## α-alumina (R-3c), complex formed by a Mg-on-Al substitution and a vacant O site (Mg_Al–Vac_O), charge 0, spin 1/2, about C1 symmetry, nucleus: Mg with 5 O at 1.94 to 2.08 Å, part of the defect, 3.28 Å from the atom with the most spin
PBEsol on HSE06 geometries results
remark: the isotropic part lacks core polarization
isotropic hyperfine constant a(²⁵Mg): -22.5 MHz
axial component b of the ²⁵Mg hyperfine tensor (A∥ = A_iso + 2b): -2.05 MHz

## Re3B (Cmcm)
PBEsol results
remark: not checked against measurements; the lattice has imaginary phonons at 295 K in one or more functionals
ballistic conductance per unit area across the (111) plane: 0.921 ×10¹⁵ S/m²
ballistic conductance per area, mean over all planes: 0.815 ×10¹⁵ S/m²

## LaNiIn4 (Cmcm), r2SCAN structure, axes a < c < b
LAK + Boltzmann transport with a constant relaxation time results
remark: the same calculation in r2SCAN missed its lab check on Hall coefficients for a constant mean free path; a component's sign depends on the scattering that is assumed
ordinary low-field Hall coefficient RH for B ∥ a at 295 K (negative for electrons): 1.25 ×10⁻¹⁰ m³/C
ordinary low-field Hall coefficient RH for B ∥ b at 295 K (negative for electrons): 2.18 ×10⁻¹⁰ m³/C
ordinary part of the weak-field Hall coefficient at 295 K for H//c (RH < 0 if electron-like): 3.08 ×10⁻¹⁰ m³/C
ordinary ⟨RH⟩ (295 K, B → 0, orientation average): 2.17 ×10⁻¹⁰ m³/C

## phosphorus-doped germanium (Fd-3m) with a substitutional dopant concentration of 3.4×10²⁰ cm⁻³ (0.781 at.%), periodic arrangement of neutral dopant atoms, undoped bulk r2SCAN cell dimensions, without spin-orbit coupling, E_CBM evaluated at L
HSE06 on r2SCAN geometries results
remark: not checked against measurements; the mass is rough, as the band is strongly mixed
v_doped/v_undoped (band velocity at the Fermi surface, supercell folding corrected): 0.96

## gas-phase dissociation WO2H(OiPr)⁺ → WO2(OiPr) + H⁺
ωB97M-V//ωB97X-D3(BJ) results
remark: not checked against measurements
ΔE_diss(0 K): 6.43 eV

## zircon-type ZrSiO4, Y-on-Zr substitution (Y_Zr)
DD-RSH-CAM results
remark: a lower state may be missing; a further charge may be stable; this method missed its lab check
lowest stable net charge: -1 e

## β-Si3N4(0001) with Cl and NH coverages of 6.0 and 6.0 nm⁻², Mo(CO)6 adsorbed, supercell area of 1.50 nm²
transition-state theory on ωB97M-V//r2SCAN+rVV10 results
remark: not checked against measurements
log10 of the first-order rate constant for molecular desorption in s⁻¹ at 150 °C: 12.8

## nitrided SiO2 on the polar faces of 4H-SiC, C atom (bonded to 3 Si at 1.81 to 1.85 Å; 1.6 Å from the defect's centre; 0.9 Å into the 4H-SiC from the interface at the C face (000-1) of 4H-SiC) at interstitial H (charge -1; 0.7 Å into the amorphous SiO2 from the interface at the C face (000-1) of 4H-SiC) in a stack
PBEsol ΔSCF on HSE06 geometries results
remark: atoms' shifts narrowly missed their lab check; one small model of the interface; the H stays a proton, with its electrons on the stack's own atoms
C 1s core-level shift relative to the same atom in the defect-free structure: -3.58 eV
initial-state contribution to the C 1s core-level shift relative to the same atom without the defect: -3.48 eV
final-state relaxation contribution to the C 1s BE shift vs. the same atom with no defect: -0.10 eV